We ran LAK + Landauer transport on the interface between fcc Cu(111) and WSi2(110) (space group C11b) (layers bottom-up, 3:1 surface cells, max. strain 1.9%, close-packed directions parallel) (remark: the same calculation in r2SCAN missed its lab check on sharp joins of pure metals; an idealized interface; sensitive to the cell, as the crystal has few channels) and found that its specific resistance is 11.8 fΩ m², its mean electron reflection probability (incident from the lower Cu) is 94.4 %, its mean electron reflection probability (incident from the upper WSi2) is 52.2 % and its Landauer conductance per area is 0.06196 ×10¹⁵ S/m². When H2S adsorbed on fluorinated anatase TiO2(001), with 4.7 terminal F per nm² (coverage 0.78 per nm², intact) is calculated with r2SCAN+rVV10 (remark: the real surface's reconstruction is left out), the deformation energy of the surface is 0.61 eV, the deformation energy of the adsorbate is 0.00 eV, the interaction energy of the deformed adsorbate and surface is -1.27 eV, the nonlocal dispersion term of the adsorption energy is -0.21 eV, the zero-point energy change on adsorption is 0.09 eV and the highest harmonic wavenumber of the adsorbate is 2614 cm-1. When the reaction RuCp2 → C10H9Ru* + H* (by C-H scission; RuCp2 = bis(cyclopentadienyl)ruthenium) on bare NiAl(110) (0.92 nm² cell) is calculated with r2SCAN+rVV10, the Bader charge of the reacting Ni atom at the transition state is -1.16 e, the Bader charge of the reacting Al atom at the transition state is 1.62 e, the Bader charge of the reacting C atom at the transition state is -0.36 e and the Bader charge of the reacting H atom at the transition state is -0.16 e. We ran optB88-vdW//rev-vdW-DF2 on cyclo[CCCCHCHCH]_ad → CCHCHCHCC_ad on the (10-15) surface of Ru (remark: not checked against measurements) and found that its reaction energy (each species adsorbed separately) is -0.97 eV. When the Ir(MeCp)(COD)/O2 process for thermal ALD of Ir on Ir(111) (doses: 10 Pa for 2 s then 100 Pa for 10 s, with 5 s purges, cod: 1,5-cyclooctadiene) is calculated with a mean-field microkinetic model on rev-vdW-DF2 (worse than guessing on published processes) (remark: this model missed its lab check; the model has no sink for the precursor's carbon, so any that stays limits growth; no sign that the precursor is stable; rests on which adsorbates are assumed to crowd each other; the precursor may go on decomposing, so the real window may end far lower; the film may be impure; near this end, the outcome rests on a by-product's vapour pressure, which is very unsure; near this end, etching may be this functional's error), the highest temperature of the ALD window (scanned from 50 to 400 °C) is 350 °C. When the product complex of the gas-phase abstraction Pt(CH3)2(cod) + OH → Pt(CH2)(CH3)(cod) + H2O (doublet; cod: 1,5-cyclooctadiene) is calculated with r2SCAN-D4//ωB97X-D3(BJ) (remark: not checked against measurements), the enthalpy at 298 K relative to the separated reactants is -119.7 kJ/mol. When a C atom (bonded to H, O and 2 C) of intact adsorbed iPrOH on bare monoclinic ZrO2(-111) (coverage 0.75 per nm²) is calculated with PBEsol ΔSCF on r2SCAN+rVV10 geometries (remark: not checked against measurements), the core-level C 1s binding-energy shift (relative to C bonded to H, O and 2 C in gaseous iPrOH) is -0.52 eV. When adsorbed ZrCl4 on bare Cu(111) (molecular adsorption, coverage 1.14 nm⁻²) is calculated with r2SCAN+rVV10 (remark: this method missed its lab check), the adsorption energy (negative if bound) is -1.39 eV.